| formula | case | theory | remark | result |
|---|---|---|---|---|
| TiO2 in the rutile structure with Zn on 1 of the Ti sites and H on 2 of the interstitial sites in 8 formula units | most stable ordering identified (Cm), optimized at zero stress, undistorted rutile axes labeled so that a ≤ b | r2SCAN+rVV10 | not checked against measurements | lattice constant a 4.548 Å; lattice constant b 4.725 Å; lattice constant c 2.966 Å; volume per formula unit 31.86 Å³; largest deviation of a cell angle from 90° 1.3 degrees |
| a-TiO2 with a surface OH coverage of 4.1 per nm² | reaction C4H10O3P* + H2 → BuPO3H2 + H* at a full inhibitor layer of butylphosphonic acid (bound by BuPO3H2 + OH* → PC4H10O3* + H2O; 3.4 per nm²), 1.46 nm² surface unit cell, gas-phase pressure of 10 Pa | transition-state theory on r2SCAN+rVV10 | this method missed its lab check on layers' densities and losses; a lower path may exist; no saddle was found; one patch of a glass that a learned potential made; the loss may only thin the layer | log10 of the net rate per site in s⁻¹, ignoring competing reactions (150 °C) -30.7; log10 of the net rate per site in s⁻¹, ignoring competing reactions (250 °C) -22.8; log10 of the net rate per site in s⁻¹, ignoring competing reactions (350 °C) -17.5; log10 of the net rate per site in s⁻¹, ignoring competing reactions (450 °C) -13.7 |
| first transition state in the aqueous oxidation of the Si-Sb bond of SiH2(OH)-SbH2 (a cluster model of antimony-doped silicon) by H2O2 | 3 further explicit waters, etchant at 1 mol/L, multistep oxidation; at this point: Si-O forms and H transfer | B3LYP-D4/C-PCM | - | Si-Sb distance (bond to the leaving group) 2.637 Å; magnitude of the imaginary frequency 278 cm-1; Si-O distance (forming bond) 2.030 Å; angle between the forming bond and the bond to the leaving group 83 degrees |
| CHCCHCCHCO* fragmentation step giving CHCCHCCH* + CO* on an Ru(0001) slab | - | rev-vdW-DF2 | not checked against measurements | reaction energy (each species adsorbed separately) -0.19 eV |
| amorphous In-Ga-Zn oxide (In:Ga:Zn = 1:1:2) | O atom (bonded to 1 In, 1 Ga and 2 Zn; 3.11 Å from the defect) at interstitial H (charge -1; as H on metal; nearest metals Ga at 1.6 Å, Ga at 2.4 Å, In at 2.4 Å, Zn at 2.5 Å and Zn at 3.2 Å) | HSE06 on r2SCAN geometries | such values missed their lab check; a learned potential made the glass; usually not the lowest form at this charge | quadrupole coupling C_Q of ¹⁷O 3.81 MHz |
| monoclinic (P21/c) ZrO2 where Ta occupies 3.12% of the cation sites and N occupies 1.56% of the anion sites | relaxed lattice parameters and positions (zero stress), one Zr31TaO63N SQS, no configurational averaging | DFT (LDA) | not checked against measurements | energy relative to the polar Pca21 phase -42.8 meV per formula unit |
| gaseous SiH(OMe)3⁺ | doublet, cation of: trimethoxysilane | ωB97X-D3(BJ) | - | Si-H distance (center to ligand) 1.466 Å; shortest Si-O distance (center to ligand) 1.587 Å; longest Si-O distance (center to ligand) 1.771 Å; smallest H-Si-O angle 106 degrees; largest H-Si-O angle 118 degrees; smallest O-Si-O angle 95 degrees |
| N(O) substitutional point defect at the 180° domain wall with (010) wall plane in FE orthorhombic Pca2_1 HfO2 | 3-coordinate O site, defect at (0.25, 0.75, 0.25) of the nonpolar prototype cell, charge state -1, one per 53 Å² of a Pbca-type wall that reverses the tetragonal pattern, keeps polar-layer registry and moves with O crossing the cation plane | PBEsol on r2SCAN+rVV10 geometries | not checked against measurements | barrier for the same area of wall without the defect 0.806 eV |